Computed values

r²SCAN+rVV10 gives a free-standing (001) film of 6 cation layers cut from polar orthorhombic (Pca21) HfO2 (polar axis c, at -1.5% biaxial strain, with 1 × (OH⁻ added on the positive face and H⁺ added on the negative face) per 25 Å² cell) (remark: not checked against measurements) a cation interlayer distance d_1,2, counted from the positive polar face of 2.458 Å, a cation interlayer distance d_2,3, counted from the positive polar face of 2.536 Å, a cation interlayer distance d_3,4, counted from the positive polar face of 2.535 Å, a cation interlayer distance d_4,5, counted from the positive polar face of 2.552 Å and a cation interlayer distance d_5,6, counted from the positive polar face of 2.523 Å.
r²SCAN+rVV10 gives a free-standing rutile (P42/mnm) SnO2(101) slab with 6 cation layers (uncapped, biaxial strain: -2%) (remark: not checked against measurements) a cation-plane spacing d(1–2), numbered from the outermost plane, mean of top and bottom of 2.653 Å, a cation-plane spacing d(2–3), numbered from the outermost plane, mean of top and bottom of 2.711 Å and a cation-plane spacing d(3–4), numbered from the outermost plane, mean of top and bottom of 2.691 Å.
r²SCAN+rVV10 gives a slab model of the orthorhombic Pca21 ZrO2 (100) surface (free-standing, 6 cation layers) (polarization along c, fluorine substituted for oxygen 2:1 on both surfaces, 1 O replaced per surface per 26 Å² cell) (remark: not checked against measurements) a cation-plane spacing d(1–2), numbered from the outermost plane, mean of top and bottom of 2.647 Å, a cation-plane spacing d(2–3), numbered from the outermost plane, mean of top and bottom of 2.643 Å and a cation-plane spacing d(3–4), numbered from the outermost plane, mean of top and bottom of 2.641 Å.
r²SCAN+rVV10 predicts that a slab model of the orthorhombic Pca21 Hf0.5Zr0.5O2 (001) surface (free-standing, 6 cation layers) (polar axis along c, alternating Hf/Zr layers, uptake of 4 H2O per 26 Å² on each face, face polarity labels taken from the as-cut slab) (remark: not checked against measurements; the film left that phase as it relaxed, and what it became depends on the search) has a cation interlayer distance d_1,2, counted from the positive polar face of 2.774 Å, a cation interlayer distance d_2,3, counted from the positive polar face of 2.346 Å, a cation interlayer distance d_3,4, counted from the positive polar face of 2.807 Å, a cation interlayer distance d_4,5, counted from the positive polar face of 2.346 Å and a cation interlayer distance d_5,6, counted from the positive polar face of 2.773 Å.
r²SCAN+rVV10 predicts that a freestanding (110)-oriented cubic fluorite CeO2 (Fm-3m) film 8 cation layers thick (double-sided H2O adsorption, 2 per side per 42 Å² cell) (remark: not checked against measurements) has a cation-plane spacing d(1–2), numbered from the outermost plane, mean of top and bottom of 1.816 Å, a cation-plane spacing d(2–3), numbered from the outermost plane, mean of top and bottom of 1.964 Å, a cation-plane spacing d(3–4), numbered from the outermost plane, mean of top and bottom of 1.899 Å and a cation-plane spacing d(4–5), numbered from the outermost plane, mean of top and bottom of 1.934 Å.
r²SCAN+rVV10 gives an unsupported w-AlN(10-10) film (P6_3mc, 6 cation layers) (uncapped, biaxial strain: -2%) (remark: not checked against measurements) a cation-plane spacing d(1–2), numbered from the outermost plane, mean of top and bottom of 2.657 Å, a cation-plane spacing d(2–3), numbered from the outermost plane, mean of top and bottom of 2.710 Å and a cation-plane spacing d(3–4), numbered from the outermost plane, mean of top and bottom of 2.717 Å.
r²SCAN+rVV10 gives a free-standing (110) film of 7 cation layers cut from rock salt (Fm-3m) ZnO (bare) (remark: not checked against measurements; it may have no barrier to the lower form; only metastable) a cation-plane spacing d(1–2), numbered from the outermost plane, mean of top and bottom of 1.297 Å, a cation-plane spacing d(2–3), numbered from the outermost plane, mean of top and bottom of 1.623 Å and a cation-plane spacing d(3–4), numbered from the outermost plane, mean of top and bottom of 1.479 Å.
r²SCAN+rVV10 gives a freestanding anatase (I41/amd) TiO2 (101) slab with 4 cation layers ((2×1) surface cell, 2 × (O → NH) substitution per face per 39 Å²) (remark: not checked against measurements) a cation-plane spacing d(1–2), numbered from the outermost plane, mean of top and bottom of 3.467 Å and a cation-plane spacing d(2–3), numbered from the outermost plane, mean of top and bottom of 3.492 Å.